Calculated properties

We ran HSE06 on cubic HfO8Sr6 (Fm-3m) and found that its Δn at 193 nm (HSE06 bands) is 0.000 and its refractive index n at 193 nm from the HSE06 band structure is 2.09.
When tetragonal Ag2AsCuSe4 (I-4) is calculated with r²SCAN+rVV10, the calculated VBM–CBM gap is 0.00 eV.
When triclinic As8Ba (P-1) is calculated with r2SCAN, the mass per unit volume is 5.05 g cm⁻³, the energy relative to competing phases is 2 meV per atom and the cohesive energy is 3.14 eV atom⁻¹.
We ran a photodiode's simulation (drift-diffusion, with HSE06's gap and carriers and r²SCAN+rVV10's spectrum) on orthorhombic Au2GeS4Sr (I222) (remark: for evenly absorbed light, since the calculation absorbs none) and found that its photodiode 3 dB bandwidth is 2.14 GHz and its saturation photocurrent density is 469.2 A/cm².
We ran r²SCAN+U on Al2Ge3Mn3O12 garnet and found that its modulus of rigidity is 82 GPa and its E is 209 GPa.
We ran r2SCAN on tetragonal AuGa3Sm (I4mm) and found that its intermediate-to-maximum principal plasma frequency ratio is 1, its solar absorptance of a flat surface is 38 %, its visible light transmittance of a film 10 nm thick is 15 %, its localized surface plasmon resonance quality factor −ε1/ε2 at 300 nm is 0.54, its reflectance (300 nm) is 59 % and its reflectivity difference ΔR between polarisations at λ = 300 nm is 3 points.
We ran HSE06 on trigonal Bi2Ge2Se5 (P-3m1) and found that its calculated Eg^dir is 0.85 eV.
We ran r2SCAN on the tetragonal BaF6Mg2(1 0 1) surface (P4/mmm) (remark: may be polar) and found that its surface formation energy is 0.83 J m⁻².
When perovskite GdO3Sc is calculated with r2SCAN, the frequency of the lowest Γ-point optical mode is 84 cm^-1.
When trigonal HfO6SrTe (P312) is calculated with r2SCAN, the ΔEf is -2.56 eV atom⁻¹.
We ran r²SCAN+rVV10 on orthorhombic InTe3Y (Ama2) and found that its electron effective mass for density of states calculations is 0.48 m₀, its hole density-of-states effective mass is 0.55 m₀, its minimum energy separation to the next conduction band for states near the CBM is 0.00 eV, its smallest principal value of the conduction-band effective mass tensor is 0.26 m₀, its electron effective mass in the heaviest direction is 1.06 m₀ and its energy separation between the CBM and the opposite-spin conduction band edge is 0.00 eV.
When orthorhombic AgNa2P (Cmcm) is calculated with r²SCAN+rVV10, the B0 is 37 GPa.